Computed values

Q: What does LDA give for InGaAl3P5 (space group R3m) (+3.6% biaxial strain in the (0001) plane)?
A: The mean electron effective mass is 0.14 m_e.

Q: What does GLLB-SC give for CsAlS2 (space group No. 15) (under uniaxial strain of -1.5% in the [010] direction)?
A: The mean electron effective mass is 0.37 m_e.

Q: What does r2SCAN+D3(BJ) give for AgBC4PN3 (space group No. 160) (under uniaxial strain of -1.2% in the [11-20] direction) (remark: doubtful)?
A: The mean electron effective mass is 3.35 m_e.

Task: estimate the GGA-PBEsol result for orthorhombic barium silicide ((010) in-plane biaxial strain of -0.75%).
Answer: mean electron effective mass 0.33 m_e

Task: estimate the LDA result for Ca2AuO2Cl (space group R-3m) (+2% biaxial strain in the (0001) plane, other dimensions held).
Answer: mean electron effective mass 0.52 m_e

Task: estimate the GGA-PBEsol result for LiTaTe2 (space group No. 194).
Answer: mean electron effective mass 0.40 m_e

Task: estimate the LDA result for Ge2N2O (space group No. 36) (under uniaxial strain of -2% in the [010] direction).
Answer: mean electron effective mass 0.35 m_e

Q: What does BLYP give for Ag2CdGeS3Se (space group No. 8)?
A: The mean electron effective mass is 0.10 m_e.

Task: estimate the GGA-PBEsol result for Pb3CdSSe3 (space group No. 44) (under uniaxial strain of +1% in the [100] direction) (remark: doubtful).
Answer: mean electron effective mass 0.17 m_e

Q: What does GGA-PBEsol give for HgSe (mercury(II) selenide) (space group No. 154) (under uniaxial strain of +2.4% in the [1-100] direction) (remark: doubtful: two programs disagree under PBEsol)?
A: The mean electron effective mass is 1.01 m_e.
When unstrained HgSe (zinc blende, F-43m) is measured, the electron mass is 0.03 m_e.

Task: estimate the r²SCAN result for Sr3Ta2O8 (space group No. 166) (under uniaxial strain of -1% in the [1-100] direction) (remark: doubtful: the cells may differ in a second way, such as a distortion that only some of them made, so their differences needn't come from the stated change).
Answer: mean electron effective mass 0.44 m_e

Q: What does r²SCAN give for Sc2TaPO8 (space group No. 65) (at a pressure of 6 GPa)?
A: The mean electron effective mass is 1.13 m_e.

Task: estimate the r²SCAN result for LiNiO6I (space group No. 149).
Answer: mean electron effective mass 2.57 m_e

Task: estimate the r²SCAN result for BaAg2SiO3Se (space group No. 35).
Answer: mean electron effective mass 0.35 m_e

Q: What does WC give for SrSbAsO6 (space group No. 149)?
A: The mean electron effective mass is 0.42 m_e.

Task: estimate the TM result for Mn4Si7 (space group P-4c2) (-1.6% uniaxial strain along [001]) (remark: doubtful: the cell isn't fully relaxed).
Answer: mean electron effective mass 1.67 m_e